(2×1) phase of H-covered Si(001), band of the wag of BH2 bonded to two Si (mixed with the antisymmetric Si-B stretch of BH2 bonded to two Si; bend of SiH bonded to B and two Si; one mode per cell) at the reacting site after the step BH3(g) + H* → BH2* + H2(g) (at a surface Si atom), cell covering 2.4 square nanometres; GGA-PBEsol (remark: not checked against measurements; the product may have lower forms); IR intensity per cell with the field normal to the surface 8.2 km/mol